Compound  System  Functional  Remark  ω_harm of the guest (highest mode, fixed host) [cm^-1]  2nd highest harmonic frequency of the guest (host atoms fixed) [cm^-1]  Harmonic wavenumber ν̃ of the 3rd highest guest mode in a rigid glass matrix [cm^-1]  4th highest harmonic frequency from the guest-only partial Hessian [cm^-1]  5th highest harmonic frequency from the guest-only partial Hessian [cm^-1]  6th highest harmonic frequency from the guest-only partial Hessian [cm^-1]
a-SiO2 (normal density, bond-switching model)  one NH3 molecule, most favorable site in one cell, center to nearest glass atom 2.31 Å before insertion, shortest contact after insertion 2.05 Å for N–Si, no thermal motion  r2SCAN+rVV10  the glass is a bond-switching model  3530  3510  3400  1630  1620  1280